Simulation summary

the aqueous cleavage of the Si-N bond of Si(NH2)2(OH)-NHSiH3 (a cluster model of silicon nitride) by NH2OH (by its O), 3 further explicit waters, etchant at 1 mol/L, an alternative to the lowest path found, associative path
functional: ωB97M-V/SMD//B3LYP-D4
remark: this method missed its lab check; ωB97M-V's Si-N barriers are far below those from measured etch rates
ΔG‡(25 °C, largest rise from reactants or any earlier minimum): 68.1 kJ mol⁻¹

wurtzite AlN with Lu on 8.33% of the cation sites, (0001) film at +3% biaxial strain, one quasi-random Al44Lu4N48 cell, lowest unconstrained path found for polarization reversal in 48 formula units
functional: r2SCAN+rVV10
remark: not checked against measurements
barrier height for polarization switching: 66.2 meV per formula unit